Simulation summary

When rhombohedral Cd2Sn7Te10 in R-3m is calculated with r2SCAN, the volume is 33.4 Å³/atom.